Computed values

Compound  Case  Theory  Remark  Cu 4s share of the extra electron's orbital in the fragmented anion [%]  Cl 3p share of the extra electron's orbital in the fragmented anion [%]  Share of the extra electron's orbital in the fragmented anion that lies outside the free atoms' occupied shells [%]  Root-mean-square radius of the extra electron's orbital in the fragmented anion [Å]
gaseous CuCl(NMe3)  name: chloro(trimethylamine)copper  ωB97M-V//ωB97X-D3(BJ)  the ion is at best metastable  73  9  13  2.2